Relaxed structures from a DFT study of these cases:
- bulk wurtzite Ga0.67Sc0.33N; ordered alloy with zigzag chains of the rarer cation, stress-free
- bulk fluorite-type NiSi2; stress-free
- a shorted capacitor of wurtzite Ga0.67Sc0.33N (0001) between Si-ended NiSi2(111) electrodes; 8 cation planes thick, ordered alloy with zigzag chains of the rarer cation, fluorite-type NiSi2 strained to fit the film, abrupt single-domain model

They can include metastable forms, forms that only their symmetry keeps from distorting, and reference structures, such as a clean host or a free molecule. Many lattices were held, and may come from another functional. Learned potentials proposed many of the starting structures, and made any amorphous part.

A periodic stack of film and electrode (48 Ga, 72 N, 21 Ni, 24 Sc and 42 Si atoms), relaxed in r2SCAN+rVV10 with its third lattice vector free:
207
Lattice="0 9.9162 0 -8.5869 4.9581 0 3.7828 -0.6442 30.8642" pbc="T T T"
Ga -5.689 3.415 0.009
N -6.627 5.053 0.015
Sc -5.72 10.289 0.037
Ga -2.668 1.588 0.077
Ga -5.846 6.777 0.106
Ga -3.1 8.15 0.104
N -3.757 9.935 0.085
N 0.091 3.286 1.908
N 0.018 6.731 1.854
N -5.603 13.077 1.933
N -2.684 1.839 1.983
N -2.977 4.962 1.972
N -5.66 6.845 2.028
N -2.818 8.068 2.009
N -0.149 9.909 2.06
N -5.852 10.013 2.127
Sc -6.637 4.997 2.352
Sc -3.741 9.938 2.393
Ga -0.89 1.725 2.608
Ga -3.797 3.276 2.608
Sc -0.941 4.992 2.57
Ga -0.998 8.238 2.603
Ga -6.681 8.339 2.642
Ga -6.736 11.663 2.606
Ga -3.851 6.616 2.659
N -0.982 1.799 4.55
N -3.874 3.233 4.544
N -1.03 8.174 4.54
N -6.783 11.731 4.535
N -6.588 4.994 4.586
N -3.882 6.695 4.59
N -6.745 8.223 4.577
N -3.707 9.943 4.607
N -0.883 4.989 4.662
Sc -0.024 9.934 5.088
Sc -5.743 9.982 5.077
Ga 0.015 3.319 5.215
Sc -2.915 4.966 5.21
Ga -5.741 6.658 5.167
Ga -0.01 6.673 5.208
Ga -2.87 8.265 5.163
Ga -2.838 11.61 5.154
Ga -5.73 13.248 5.153
N -5.656 6.734 7.127
N 0.071 6.737 7.145
N -2.792 8.194 7.119
N -2.781 11.692 7.111
N -5.651 13.156 7.112
N 0.076 3.247 7.154
N -0.071 9.945 7.229
N -5.795 9.954 7.211
N -2.932 4.979 7.313
Sc -6.623 4.986 7.727
Sc -3.762 9.946 7.714
Ga -0.948 1.709 7.76
Ga -3.82 3.278 7.77
Sc -0.887 4.99 7.767
Ga -3.82 6.681 7.771
Ga -6.66 8.276 7.755
Ga -0.957 8.27 7.758
Ga -6.667 11.626 7.755
N -1.019 1.783 9.711
N -3.885 3.214 9.714
N -3.876 6.746 9.716
N -6.727 8.207 9.712
N -1.02 8.198 9.709
N -6.738 11.681 9.707
N -3.734 9.943 9.845
N -6.589 4.984 9.855
N -0.867 4.986 9.883
Sc -2.925 4.978 10.294
Sc -0.053 9.949 10.309
Ga -5.716 13.202 10.35
Ga 0.023 3.294 10.352
Ga -5.707 6.679 10.35
Ga 0.014 6.684 10.35
Ga -2.852 8.264 10.362
Sc -5.764 9.946 10.355
Ga -2.852 11.621 10.366
N 0.096 3.224 12.294
N -5.625 6.74 12.29
N 0.079 6.756 12.289
N -2.779 8.195 12.31
N -2.785 11.693 12.316
N -5.648 13.126 12.289
N -2.951 4.971 12.424
N -0.081 9.959 12.43
N -5.785 9.936 12.504
Sc -6.605 4.981 12.845
Sc -0.889 4.986 12.837
Ga -3.802 6.667 12.946
Ga -0.942 8.27 12.945
Sc -3.729 9.942 12.941
Ga -0.948 1.729 12.95
Ga -3.83 3.292 12.951
Ga -6.67 8.222 12.955
Ga -6.692 11.638 12.954
N -1.023 1.819 14.9
N -3.924 3.215 14.901
N -6.558 4.97 14.938
N -0.838 4.984 14.945
N -3.847 6.727 14.893
N 1.801 6.743 14.893
N -6.733 8.112 14.898
N -1.001 8.218 14.888
N -3.715 9.939 15.095
Sc -2.88 4.947 15.44
Sc -5.813 9.92 15.364
Sc -0.003 9.988 15.439
Ga 0.029 3.331 15.544
Ga -5.678 6.6 15.548
Ga -0.028 6.669 15.535
Ga -2.816 8.235 15.535
Ga -2.846 11.659 15.543
Ga -5.77 13.212 15.552
N 0.128 3.325 17.496
N -2.919 4.868 17.534
N -5.56 6.6 17.503
N -0.034 6.75 17.493
N -2.735 8.184 17.495
N -5.839 9.873 17.453
N -0.039 10.105 17.533
N -2.822 11.729 17.502
N -5.811 13.114 17.514
Sc -3.805 9.929 17.827
Ga -0.965 1.837 18.136
Ga 1.992 3.231 18.106
Ga -3.925 3.303 18.132
Ga 1.815 6.515 18.113
Ga -3.676 6.577 18.137
Ga -0.888 8.395 18.123
Sc -0.937 4.99 18.249
Sc 1.923 0.022 18.332
Si -1.323 2.829 20.449
Si 1.175 5.792 20.445
Si 2.241 2.321 20.468
Si -2.655 6.486 20.452
Si -0.178 9.159 20.505
Si -4.943 13.506 20.489
Si -3.809 9.957 20.583
Ni -0.938 5.051 21.136
Ni -4.736 5.762 21.223
Ni 0.288 1.401 21.301
Ni 1.563 7.894 21.345
Ni -3.348 12.104 21.343
Ni -2.181 8.527 21.426
Ni -5.881 9.305 21.419
Si -3.005 4.374 21.887
Si 0.635 3.584 21.954
Si -0.487 7.136 22.009
Si -4.254 7.843 22.01
Si -5.409 11.422 22.025
Si 1.902 0.061 22.102
Si -1.753 10.664 22.052
Si -0.945 5.057 23.482
Si -4.683 5.737 23.537
Si 0.3 1.457 23.598
Si 1.515 7.861 23.627
Si -3.365 12.089 23.601
Si 2.727 4.329 23.661
Si -2.166 8.574 23.674
Ni -3.006 4.348 24.172
Ni 0.635 3.614 24.285
Ni -0.527 7.151 24.4
Ni -4.237 7.821 24.359
Ni -1.723 10.705 24.447
Ni -5.4 11.424 24.387
Ni 1.904 9.961 24.48
Si 2.266 2.216 25.171
Si -1.387 2.954 25.159
Si 1.125 5.729 25.151
Si -2.585 6.423 25.166
Si -3.79 9.942 25.176
Si -5.012 13.542 25.208
Si -0.133 9.266 25.345
Si -3.016 4.343 26.448
Si 0.617 3.708 26.721
Si 3.27 6.451 26.781
Si -0.559 7.177 26.834
Si -4.285 7.77 26.77
Si 1.882 9.955 26.892
Si -1.726 10.75 26.87
Ni 2.179 2.263 27.401
Ni -1.473 3.122 27.439
Ni 1.214 5.781 27.389
Ni -3.767 9.863 27.411
Ni -2.674 6.281 27.455
Ni -4.858 13.582 27.514
Ni -0.165 9.272 27.686
Si 0.111 1.821 28.421
Si 2.782 4.307 28.372
Si 1.854 7.737 28.448
Si -3.328 11.915 28.402
Si -0.743 5.373 28.49
Si -4.959 5.837 28.466
Si -2.415 8.244 28.499
N -0.033 2.341 30.135
N 2.402 7.46 30.118
N -3.169 11.409 30.095
N 3.044 1.067 30.187
N 2.882 4.309 30.181
N -0.33 5.919 30.165
N -2.823 7.839 30.235
Sc 0.814 4.232 30.76
Ga 3.621 6.046 30.782
Ga -4.698 7.678 30.841
Sc 3.764 9.1 30.782
